First-principles data

With HSE06 hybrid DFT, we obtain for the (100) surface of La2YSb2 [P4/mbm] (12.5 Å film) (remark: doubtful: it includes the strain energy of another functional's geometry) a surface energy of 1.23 J m-2.